compound; system; theory; shortest distance from the molecule's F to the surface's W [Å]; height of the precursor's Mo above the undisturbed layer's top heavy atom [Å]; net Bader charge of the adsorbed molecule [e]
bare (110) face of tungsten; "MoF6 adsorbed on a full inhibitor layer of (dimethylamino)trimethylsilane (bound by SiMe3(NMe2) → SiC5H14N* + ½ H2; 2.0 per nm²), less one molecule per cell,, simulation cell cross-section 1.48 nm²"; r2SCAN+rVV10; 2.07; -1.4; -1.70